{"compound": "BaPd2InGe", "space_group": "P4/nmm", "method": "r²SCAN", "imaginary part of the interband dielectric function at 3 eV": 7.2, "imaginary part of the interband dielectric function at 5 eV": 6.2}
{"compound": "Ta2Nb5W", "space_group": "I4/mmm", "method": "r²SCAN", "mean atoms-in-molecules (AIM) charge on Ta [e]": -0.08, "mean atoms-in-molecules (AIM) charge on Nb [e]": 0.23, "mean atoms-in-molecules (AIM) charge on W [e]": -1.00}
{"compound": "Pd6Cu5In", "space_group": "Cmmm", "method": "r²SCAN", "imaginary part of the interband dielectric function at 3 eV": 9.5, "imaginary part of the interband dielectric function at 5 eV": 5.6}
{"compound": "Li3Tl2", "space_group": "R-3m", "method": "r²SCAN", "average volume of lithium atoms by Bader partitioning [Å3]": 4.1, "average volume of thallium atoms by Bader partitioning [Å3]": 42.9}